Computed values

With DFT (PBEsol), we obtain for a (001)-oriented surface of tetragonal rutile SnO2 (9.6 Å film) a surface energy γ of 1.96 J/m². With PET-OMat-S (machine-learned potential), we obtain for a (11-20)-oriented surface of ordered In0.5Al0.5P0.5Sb0.5 (#156) (4.2 Å film) a surface energy γ of 0.41 J/m². With DFT (PBEsol), we obtain for a (110)-oriented surface of AuPtTi2 (#123) (8.0 Å film) a surface energy γ of 1.91 J/m². Calculations on a (001)-oriented surface of K2NiF4-type RuBa2O4 (6.7 Å film) with PET-OMAD-S (machine-learned potential) yield a surface energy γ of 0.44 J/m². With SevenNet-0 (machine-learned potential), we obtain for a (001)-oriented surface of B1 MnO (6.5 Å film) (remark: not the ground state) a surface energy γ of 0.55 J/m². Calculations on a (0001)-oriented surface of corundum-type Ga2O3 (4.5 Å film) with rSCAN (remark: doubtful: it includes the strain energy of another functional's geometry) yield a surface energy γ of 1.45 J/m². Calculations on a (11-20)-oriented surface of Si2CGe (#156) (7.0 Å film) with DFT (PBEsol) yield a surface energy γ of 0.90 J/m². Calculations on the (11-20) surface of MgPbCSe (R3m) (5.9 Å film) with DFT (PBEsol) (remark: doubtful: the cells may differ in a second way, such as a distortion that only some of them made, so their differences needn't come from the stated change) yield a surface energy γ of -0.50 J/m². With DFT (PBEsol), we obtain for the (001) surface of NiWO4 (P2/c) (9.8 Å film) a surface energy γ of 1.33 J/m². With MACE-MPA-0 (machine-learned potential), we obtain for a (001)-oriented surface of B20 FeSi (6.6 Å film) a surface energy γ of 2.13 J/m². Calculations on a (100)-oriented surface of CuCo3 (#139) (7.0 Å film) with MACE-MPA-0 (machine-learned potential) yield a surface energy γ of 2.12 J/m². With MACE-MPA-0+D3(BJ) (machine-learned potential), we obtain for a (001)-oriented surface of β-PtI2 (10.0 Å film) a surface energy γ of 0.62 J/m². Experiment gives the (110) surface of GaP (F-43m) a surface energy of 1.5 J/m² (single crystal, (110) face, indentation bend fracture). Calculations on a (110)-oriented surface of GaP (9.7 Å film) with PBEsol+D3(BJ) (remark: doubtful: it includes the strain energy of another functional's geometry) yield a surface energy γ of 1.19 J/m². With DFT (PBEsol), we obtain for a (11-20)-oriented surface of CuPt-ordered InAs0.5Sb0.5 (4.5 Å film) a surface energy γ of 0.39 J/m². Calculations on a (010)-oriented surface of Zn2SrSi2 (#44) (4.4 Å film) with MACE-MPA-0 (machine-learned potential) yield a surface energy γ of 0.64 J/m². Calculations on a (010)-oriented surface of Sn5Sb (#8) (6.0 Å film) with MACE-MPA-0 (machine-learned potential) yield a surface energy γ of 0.26 J/m². Calculations on a (11-20)-oriented surface of ordered In0.4Ga0.2Al0.4P (#160) (4.0 Å film) with revPBE+D3(BJ) (remark: doubtful: it includes the strain energy of another functional's geometry) yield a surface energy γ of 0.88 J/m². With PET-OMat-S (machine-learned potential), we obtain for a (10-10)-oriented surface of Al2Ru (#164) (4.9 Å film) a surface energy γ of 1.48 J/m². With DFT (r2SCAN), we obtain for a (001)-oriented surface of AlScO3 perovskite (9.9 Å film) (remark: doubtful: it includes the strain energy of another functional's geometry) a surface energy γ of 1.97 J/m². Calculations on the (001) surface of Co2GeSi (P21) (4.5 Å film) with DFT (PBE) (remark: doubtful: it includes the strain energy of another functional's geometry) yield a surface energy γ of 1.74 J/m². With PET-MAD-S 1.6 (machine-learned potential), we obtain for the (101) surface of SrCo2Ge2 (I4/mmm) (11.2 Å film) a surface energy γ of 1.33 J/m². Calculations on a (100)-oriented surface of ordered NiGe0.5Si0.5 (#31) (6.7 Å film) with DFT (PBEsol) yield a surface energy γ of 1.91 J/m². With PET-OMat-S (machine-learned potential), we obtain for the (100) surface of CoCu2 (I4/mmm) (6.1 Å film) a surface energy γ of 1.93 J/m². With PET-OMAD-S (machine-learned potential), we obtain for a (11-20)-oriented surface of Ga2NAs (#156) (3.6 Å film) a surface energy γ of 0.15 J/m². Calculations on a (11-20)-oriented surface of WC-type TaN (8.8 Å film) with DFT (PBEsol) yield a surface energy γ of 3.48 J/m². With DFT (PBEsol), we obtain for a (111)-oriented surface of AuCu3-type Pd3Sc (4.6 Å film) a surface energy γ of 1.70 J/m². With PET-OMat-S (machine-learned potential), we obtain for the (010) surface of VWSi4 (Cmmm) (11.7 Å film) a surface energy γ of 2.20 J/m². With PET-OMAD-S (machine-learned potential), we obtain for a (010)-oriented surface of lautite (CuAsS) (5.6 Å film) a surface energy γ of 0.44 J/m². Calculations on a (100)-oriented surface of NiPtSi2 (#31) (7.0 Å film) with DFT-LDA (remark: doubtful: it includes the strain energy of another functional's geometry) yield a surface energy γ of 1.95 J/m². Experimentally, K (bcc, Im-3m) has a mean surface energy of 0.149 J/m². Calculations on a (001)-oriented surface of K (#229) (10.4 Å film) with PET-OMat-S (machine-learned potential) yield a surface energy γ of 0.08 J/m². With DFT (PBE), we obtain for a (110)-oriented surface of CsCl-type AlCo (6.0 Å film) (remark: doubtful: it includes the strain energy of another functional's geometry) a surface energy γ of 2.16 J/m². Calculations on a (100)-oriented surface of NbTiB2 (#31) (9.3 Å film) with DFT (PBEsol) (remark: doubtful: it includes the strain energy of another functional's geometry) yield a surface energy γ of 3.56 J/m².